Simulation summary

| formula | space group | case | theory | remark | result |
|---|---|---|---|---|---|
| clean NiAl(110) | - | surface Al atom (bonded to 6 Ni and 4 Al, and to O of the adsorbate; 0.1 Å above the adsorbate-free surface's top heavy atom; one of 2 alike) beside intact adsorbed O3, coverage 1.08 per nm² | r2SCAN+rVV10 | at best metastable, as a reacted form is lower | Al-Ni bond length (min) 2.46 angstrom; longest Al-Ni bond distance 2.65 angstrom; shortest Al-Al bond distance 2.88 angstrom; upper end of the Al–Al bond-length range 2.99 angstrom; substrate–adsorbate bond distance d(Al–O) 1.87 angstrom |
| amorphous In-Ga-Zn oxide (In:Ga:Zn = 2:1:1) | - | O atom (bonded to 1 In and 2 Ga; 3.17 Å from the defect) at an O vacancy holding two H (charge 0; as two H on metals; the missing O was bonded to 4 In; nearest metals In at 1.9 Å, In at 2.4 Å, In at 2.6 Å, In at 3.5 Å and In at 3.6 Å) | HSE06 on r2SCAN geometries | such values missed their lab check; a learned potential made the glass; includes a lasting rearrangement of the glass | ¹⁷O quadrupole coupling C_Q (eQV_zz/h) 5.57 MHz |
| amorphous InGaZnO4 (cooled at 3 K/ps) | - | O atom (of a hydroxyl; neighbours Ga at 1.93 Å (which has 4 O), In at 2.25 Å (5 O), Zn at 2.27 Å (4 O); H at 1.018 Å; 1.02 Å from the defect) at interstitial H (charge -1; as a hydroxyl; nearest metals Zn at 2.4 Å, Ga at 2.5 Å, In at 2.6 Å, In at 2.7 Å and Zn at 3.0 Å) | HSE06 ΔSCF on r2SCAN geometries | a learned potential made the glass; it may ionize in a larger cell; metals trap two of the electrons, and in HSE06 such forms are almost never as stable as charge +1; includes a lasting rearrangement of the glass; without the cell's charged background, about 0.2 eV higher per unit of positive charge | EB(O 1s) − ⟨EB(O 1s, defect-free film)⟩ 1.39 eV |
| NEt3 adsorbed on amorphous SiO2 with 2.1 OSiMe3 and 2.1 OH per nm² | - | coverage 0.69 per nm², intact | rev-vdW-DF2//r2SCAN+rVV10 | not checked against measurements; one small patch, and a learned potential made the glass; the surface is metastable, as it has a lower form | adsorption energy E_ads (negative = exothermic) -0.53 eV |
| bixbyite In2O3 | - | interstitial zinc atom, charge +2, no free-carrier scattering, 1e20 defects/cm³ | HSE06 (partly with r2SCAN force constants) + T-matrix and Boltzmann transport | the same calculation in r2SCAN missed its lab check on dopants that give free carriers; the defect's scattering is probably a little low | average inverse relaxation time for phonon-defect scattering at 0.5 THz 0.14 ns⁻¹; average inverse relaxation time for phonon-defect scattering at 1 THz 3.0 ns⁻¹; average inverse relaxation time for phonon-defect scattering at 1.5 THz 33 ns⁻¹; average inverse relaxation time for phonon-defect scattering at 2 THz 170 ns⁻¹; average inverse relaxation time for phonon-defect scattering at 3 THz 130 ns⁻¹; average inverse relaxation time for phonon-defect scattering at 4 THz 120 ns⁻¹ |
| wurtzite AlN with Y on 4.17% of the cation sites | - | stress-free, one quasi-random Al46Y2N48 cell | HSE06 on r2SCAN+rVV10 geometries | this method missed its lab check | calculated VBM–CBM gap (counting any defect levels) 5.4 eV |
| the reaction (CH3)3CN* → CH3C(CH2)(CH3)N* + H* on Mo(110) | - | - | r2SCAN+rVV10//rev-vdW-DF2 | the same calculation in rev-vdW-DF2 missed its lab check | intrinsic activation energy of the surface step, from the adsorbed reactant 0.90 eV |
| monoclinic Hf0.5Zr0.5O2 of space group P21/c doped with Y (3.12% of cation sites) and Gd (3.12% of cation sites), compensated by vacancies on 1.56% of O sites | - | stress-free, one quasi-random Hf15Zr15YGdO63 cell | r2SCAN meta-GGA | not checked against measurements | average high-frequency dielectric constant ε∞ 4.62 |
| β-Si3N4 | P63/m, hexagonal | substitutional tantalum impurity at the silicon site | DD-RSH-CAM | spin-orbit coupling matters here, and is left out; less sure for a partly filled d or f shell; an unsure finite-size correction; the carriers may be the host's own; a charge may not be stable; this method missed its lab check | (4-/5-) transition level above the valence band 6.50 eV; (4-/5-) transition level below the conduction band 0.38 eV |
| W(110) with 0.9 Cl per nm² on its terrace | - | etch step *WOCl3 + *Cl → WOCl4(g) (the W is an adatom, and takes Cl from the terrace), 1.13 nm² cell | r2SCAN+rVV10 | - | zero-point vibrational energy correction to the reaction energy, final state the separated products 0.00 eV |
| 2H-WS2 | P63/mmc, hexagonal | substitutional silicon impurity at the sulfur site, in the growth that favours it most, with chemical potentials relative to the elements of -0.5 eV for Si and -1.37 eV for S | r2SCAN+rVV10 with HSE06 band edges | not checked against measurements | charge-state -1 formation energy (EF at the VB maximum) 3.27 eV; charge-state -2 formation energy (EF at the VB maximum) 4.51 eV; formation energy (EF = Eg/2) 2.48 eV |
| elementary step SiBrCl3* + * → SiBrCl2* + Cl* on NbSi2(10-12) with Si termination | - | - | r2SCAN+rVV10//rev-vdW-DF2 | not checked against measurements | energy change of the surface reaction, each species adsorbed on its own -1.24 eV |
| the gas-phase dissociative ionization e⁻ + MoOCl(NEtMe) → MoCl(NEtMe) + O⁺ + 2 e⁻ | - | - | PBE0-D3(BJ)//ωB97X-D3(BJ) | not checked against measurements; a ground state's spin is unsure | thermochemical threshold Eth(0 K) 20.16 eV |
| tetragonal SnO2 (P42/mnm) with 4.17% of the Sn atoms replaced by As (1.1×10²¹ cm⁻³) | - | periodic array of neutral dopants, at the undoped r2SCAN lattice, no spin-orbit coupling | r2SCAN meta-GGA | not checked against measurements | EF − E_CBM of the pure host at equal electron concentration with a homogeneous compensating background charge 1.297 eV |
| zinc-blende ZnS | F-43m | vacancy of S, in its lowest form at each charge | r2SCAN meta-GGA | not checked against measurements | triply degenerate eigenvalue of the elastic dipole tensor (q = +2, EF = Ev, > 0 for dilatation of the crystal) 10.5 eV |
| gas-phase reaction Al(N(CH3)2)2(hfac) → AlH(N(CH3)2)(hfac) + CH3NCH2 | - | hfac: hexafluoroacetylacetonate | PBE0-D3(BJ) | - | ν_imag of the transition state (magnitude) 436 1/cm; C-H bond length in the transition state (breaking bond) 1.739 angstrom; Al-N bond length in the transition state (breaking bond) 2.052 angstrom; length of the forming Al-H bond in the transition state 1.712 angstrom |
| amorphous In-Ga-Zn oxide (In:Ga:Zn = 1:1:2) | - | O atom (bonded to 1 In, 1 Ga and 1 Zn; to 1 In, 1 Ga and 2 Zn without the defect; 1.61 Å from the defect) at interstitial H (charge +1; as a hydroxyl; nearest metals Zn at 2.3 Å, Ga at 2.4 Å, Ga at 2.7 Å, Zn at 2.9 Å and Zn at 3.1 Å) | r2SCAN meta-GGA | not checked against measurements; a learned potential made the glass; includes a lasting rearrangement of the glass; without the cell's charged background, about 0.2 eV higher per unit of positive charge; with the core hole its sign may differ | initial-state O 1s core-level shift (CLS) from the mean O binding energy in the defect-free film 0.06 eV; change in the atom's initial-state O 1s binding energy on introducing the defect 0.14 eV |
| Co/Si-terminated CoSi(100): SiI3OC(CH3)(CHC(CH3)(O))* -> acac* + SiI3* | - | acac: acetylacetonate | optB88-vdW//rev-vdW-DF2 | not checked against measurements; a lower, chelated state may have been missed | energy change of the surface reaction, each species adsorbed on its own -1.11 eV |
| Si4O5N2-covered Si(001) | - | Si atom (bonded to 4 Si at 2.38 to 2.60 Å; 1.9 Å from the defect's centre; 4.1 Å into the Si from the interface) at a Si vacancy (charge 0; 5.1 Å into the Si from the interface) in a stack | r2SCAN ΔSCF on HSE06 geometries | atoms' shifts narrowly missed their lab check; one small model of the interface; the frozen core made Si's shifts 12% too large in test molecules | Si 2p core-level shift relative to the same atom in the defect-free structure 0.42 eV |
| the transition state of the gas-phase protolysis PtCl2(CO)2 + HI → PtClI(CO)2 + HCl | - | singlet path | ωB97X-D3(BJ) | - | H-Cl distance (forming bond) 1.53 angstrom; BO_Mayer(H–Cl) of the forming bond 0.47 |
| dissociative ionization of gaseous ZnH(SH) by electron impact to give ZnH + SH⁺ + 2 e⁻ | - | - | r2SCAN-D4//ωB97X-D3(BJ) | not checked against measurements | thermochemical threshold Eth(0 K) 13.97 eV |
| B at a subsurface interstitial site of Si-terminated tetragonal MoSi2(112) | - | 1.2 B atoms/nm², most stable site 2.15 to 4.3 Å deep | rev-vdW-DF2 | this method missed its lab check on pure metals | B absorption energy E_abs referenced to gas-phase BH3 − 3/2 H2 (negative values are exothermic) -0.34 eV; E − E(B on surface) -0.47 eV |
| gas-phase dissociative electron attachment e⁻ + Ga(NHMe)3 → Ga(NHMe)2 + NHMe⁻ | - | - | ωB97M-V//ωB97X-D3(BJ) | not checked against measurements | thermochemical threshold Eth(0 K) 3.10 eV |
| gaseous COS | - | name: carbonyl sulfide | r2SCAN-D4//ωB97X-D3(BJ) | this method's mean absolute error is over its lab check's limit | vertical IE 11.24 eV |
| the transition state of the gas-phase ligand exchange SiHCl3 + SiH2Cl2 → SiCl4 + SiH3Cl | - | singlet path | ωB97X-D3(BJ) | - | Si-H distance (forming bond) 1.60 angstrom; BO_Mayer(Si–H) of the forming bond 0.52 |
| NiPr2⁻ + SiH3 fragmentation channel in DEA to gaseous SiH3(NiPr2) | - | - | r2SCAN-D4//ωB97X-D3(BJ) | not checked against measurements | thermochemical threshold Eth(0 K) 2.71 eV |
| amorphous oxide of In and Zn in the atomic ratio 5:1 | - | O atom (bonded to 3 In; 3.51 Å from the defect) at an O vacancy (charge +2; the missing O was bonded to 4 In; nearest metals In at 2.3 Å, In at 2.5 Å, In at 2.6 Å, In at 2.7 Å and Zn at 3.2 Å) | LAK on r2SCAN geometries | such values missed their lab check; a learned potential made the glass | ¹⁷O quadrupole coupling C_Q (eQV_zz/h) 5.72 MHz |
| gas-phase negative ion formation via e⁻ + TeO2 → TeO + O⁻ | - | - | CCSD(T)//ωB97X-D3(BJ) | not checked against measurements | thermochemical threshold Eth(0 K) 2.52 eV |
| COOH* dissociation into CO* and OH* on Rh(211) | - | - | harmonic transition-state theory on rev-vdW-DF2 | this method missed its lab check on barriers | log10 k_fwd (s⁻¹) at 200 °C 8.6; log10 k_fwd (s⁻¹) at 300 °C 9.5; log10 k_fwd (s⁻¹) at 400 °C 10.2; log10 kb (s⁻¹ per site, unit coverages) at 300 °C -0.1 |
| H_i in a-In-Ga-Zn-O (In:Ga:Zn = 4:2:3) | - | 24 sampled sites that can trap electrons, Fermi level at the conduction band minimum | DD-PBE0 | a learned potential made the glass | percentage of sites with q = +1 as the lowest-energy charge state 96 %; percentage of sites with q = -1 as the lowest-energy charge state 4 % |
| wurtzite Al0.75Sc0.25N with Ti on 8.33% of the cation sites and C on 8.33% of the anion sites | - | stress-free, one quasi-random Al32Sc12Ti4C4N44 cell | r2SCAN meta-GGA | - | √(C33^D/ρ) 8.92 km/s |
| gaseous AlH3(AsH3) | - | name: (arsine)trihydridoaluminium | ωB97M-V//ωB97X-D3(BJ) | not checked against measurements | vertical IE 10.33 eV; adiabatic ionisation potential (AIP) 9.14 eV; EA (adiabatic, anion made up of loosely associated fragments) 0.61 eV; VDE of the anionic complex of weakly interacting fragments 2.88 eV |